Formula, Symmetry, Case, Functional, Remark, Result
hexagonal SiC, #186, "4H polytype, in biaxial tension in (10-10), equal strains in the plane, free along its normal", RPBE, not checked against measurements; in r2SCAN an instability sets in before the peak, ideal biaxial strength (first maximum of the true stress) 41.8 GPa; biaxial engineering strain ε_peak corresponding to the peak stress 18 %
TiAl growth by thermal ALD from alternating pulses of Ti(C6H6)2 (first) and Al(C2H5)3 (second) on a γ-TiAl(110) substrate with Al termination, -, "doses: 10 Pa for 2 s then 100 Pa for 10 s, with 5 s purges", a mean-field microkinetic model on RPBE//rev-vdW-DF2 (worse than guessing on published processes), "this model missed its lab check; the model has no sink for the precursor's carbon, so any that stays limits growth; saturation is unsure, as dense layers rebuild the surface; no growth of TiAl, with solid C favoured; that may be false, as this functional puts deposition too far uphill; the co-reactant alone keeps depositing its own metal; not yet steady", net growth per cycle (GPC) of Al at 400 °C 0.22 atoms/nm²; net growth per cycle (GPC) of Ti at 400 °C 0.00 atoms/nm²
bare monoclinic HfO2(-111), -, "O atom (bonded to C, and to Hf of the surface; one of 2 alike) of intact adsorbed CO2, coverage 0.76 per nm²", r2SCAN on r2SCAN+rVV10 geometries, -, "ground-state Bader charge of O -1.23 e; Bader charge on core-ionised O, counting the hole's positive charge -0.70 e; ΔN_Bader of the adsorbate (core-hole state minus ground state, overestimates charge transfer) 0.36; initial-state O 1s CLS range over like atoms (max − min) 0.13 eV"
the gas-phase dissociative ionization e⁻ + SiCpMe → SiCp⁺ + CH3 + 2 e⁻, -, -, CCSD(T)//ωB97X-D3(BJ), not checked against measurements, reaction threshold energy from thermochemistry at 0 K 7.90 eV
"amorphous multicomponent oxide with In, Ga and Zn cations in a mole ratio of 2:1:1", -, "Ga atom (bonded to 5 O at 1.85 to 2.02 Å), defect-free, quenched sample 2", LAK on r2SCAN geometries, such values missed their lab check; a learned potential made the glass, ⁷¹Ga quadrupolar coupling constant C_Q 7.6 MHz
wurtzite GaN, #186, "Si replacing Ga, charge +1, atom: N with 1 Si at 1.78 Å and 3 Ga at 2.01 to 2.02 Å, 1.8 Å from the defect", HSE06 ΔSCF on r2SCAN geometries, such values missed their lab check, change in nitrogen 1s binding energy from its perfect-crystal value 0.89 eV
tetragonal (P42/nmc) Hf0.5Zr0.5O2 with Sr on 3.12% of the cation sites and compensating vacancies on 1.56% of the O sites, -, "clamped to the polar phase's (111) plane at +1% biaxial strain, in its own lowest orientation, one quasi-random Zr16Hf15SrO63 cell", r2SCAN+rVV10, "the tetragonal cell is distorted, and is tetragonal only on average", effective coordination number of Sr 7.4; mean bond distance of Sr to its bonded neighbours 2.486 Å; effective coordination number of Hf 6.5; mean bond distance of Hf to its bonded neighbours 2.133 Å; effective coordination number of Zr 6.5; mean bond distance of Zr to its bonded neighbours 2.149 Å
"Cl adsorbed on clean Pt(111), coverage 1.2 nm⁻²", -, "reaction 1/2 Cl2(g) → Cl(surface), 0.80 nm² cell", rev-vdW-DF2//r2SCAN+rVV10, r2SCAN+rVV10 missed its lab check; r2SCAN+rVV10's magnetism here may be an artefact, "cumulative average reaction energy up to this coverage, starting from zero -1.45 eV"
a free-standing (001) film of 6 cation layers cut from polar orthorhombic (Pca21) Hf0.5Zr0.5O2, -, "polar axis c, Hf and Zr in alternate planes, 1×2 cell, with 2 × (OH⁻ added on the positive face and H⁺ added on the negative face), doped with 2 N for O and 1 O vacancy per 53 Å² cell, dopants in the outermost cation layer at the polarization's negative face", LDA on r2SCAN+rVV10 geometries, not checked against measurements; includes a lasting rearrangement of the host, "energy of solution of nitrogen from NH3, releasing H2O 1.967 eV per N"
"amorphous multicomponent oxide with In, Ga and Zn cations in a mole ratio of 5:1:6", -, "O atom (neighbours Zn at 1.96 Å (which has 4 O), Zn at 1.99 Å (4 O), In at 2.05 Å (5 O); 3.53 Å from the defect) at an O vacancy (charge 0; the missing O was bonded to 2 In and 1 Ga; nearest metals Ga at 1.5 Å, In at 1.8 Å, Zn at 3.2 Å, In at 3.3 Å and Zn at 3.4 Å)", r2SCAN with half a core hole, such values missed their lab check; a learned potential made the glass; includes a lasting rearrangement of the glass, "O K-edge XANES onset shift (same atom, with defect minus without) 0.37 eV; O K-edge absorption centroid shift relative to the same atom without the defect 0.09 eV"
"asymmetric Σ75 boundary between bcc W grains with (3 -4 0) and (2 -11 10) boundary planes, misorientation 52.2°, with an interstitial C atom", -, "site ranked 2 of 135 from the most stable by a learned potential, 0.66 solute atoms per nm²", r²SCAN, not checked against measurements, E_seg relative to the most stable site in bulk W (negative if bound) -2.82 eV
an extra Na atom in porous organosilicate glass (SiCOH) with two methyl groups to three Si, -, "charge +1, Fermi level at mid-gap, mean over cells' lowest sites", HSE06 on r2SCAN geometries, not checked against measurements; the glass is a bond-switching model, incorporation energy relative to an isolated Na atom -2.53 eV